First-principles data

Crystal & Space group & Theory & Result & experiment \\
\hline
yttrium bismuth oxide (YBiO$_{4}$) & C2/c & r2SCAN+rVV10 & magnetic moment 0.00 μB per atom & - \\
Ca3Pd13 & Im-3m & DFT-r2SCAN & E$_{form}$ -0.37 eV/atom & - \\
BaLa3 & Pm-3m & DFT-PBE & mean atomic volume 40.6 Å³/atom & - \\
La-Rh compound LaRh & Cmcm & DFT-r2SCAN & E$_{form}$ -0.77 eV/atom & formation enthalpy = -113 kJ/mol (298 K, high temperature calorimetry) \\
cobalt copper germanide (Co$_{2}$CuGe) & P-3m1 & DFT-r2SCAN & mean atomic volume 11.7 Å³/atom & - \\
chalcopyrite AgInSe2 & I-42d & r2SCAN+rVV10 & magnetic moment 0.00 μB per atom & - \\
strontium cadmium bromide (SrCd$_{2}$Br$_{6}$) & Pbcn & DFT-r2SCAN & effective mass of electrons 0.33 m0 & - \\
Ac-Mg-Pd compound AcMg$_{2}$Pd$_{2}$ & P-3m1 & DFT-r2SCAN & magnetic moment 0.00 μB per atom & - \\